Computed values

formula  symmetry  system  functional  result
Ge$_{6}$Si$_{5}$C  Pm  neutral Si-on-Ge antisite (site 5 of 6), simulation box of 72 atoms  HSE  DOS within ~0.4 eV of E$_{F}$ 0.027 states/eV per atom
CoPt$_{2}$Ni$_{2}$Si$_{4}$  P3m1  -  GGA-PBEsol  formation energy -0.38 eV/atom
CaLa2Ag3Au3  P-62m  -  PET-OMat-S (machine-learned potential)  volume per atom 24.5 Å3/atom
SrCaHgP$_{2}$  Cmc2$_{1}$  (110) slab, t$_{film}$ = 12.3 Å  r²SCAN+D4  surface energy γ 1.06 J m⁻²